DFT results

| Crystal | Case | Method | Remark | Bond dissociation energy at 0 K [eV] |
|---|---|---|---|---|
| gas-phase dissociation n-C5H12 → nPr + C2H5 | parent molecule: pentane | PBE0-D3(BJ)//ωB97X-D3(BJ) | not checked against measurements | 3.57 |
| gas-phase dissociation ZnEt(OSiH3) → ZnEt + SiH3O | - | ωB97M-V//ωB97X-D3(BJ) | not checked against measurements | 4.60 |
| gas-phase dissociation GaMe2(O2CH) → GaMe(O2CH) + CH3 | - | PBE0-D3(BJ)//ωB97X-D3(BJ) | not checked against measurements | 3.24 |
| gas-phase Sc(SiH$_{3}$)Cl$_{2}$ fragmentation yielding ScCl$_{2}$ and SiH$_{3}$ | - | r²SCAN-D4//ωB97X-D3(BJ) | not checked against measurements | 2.32 |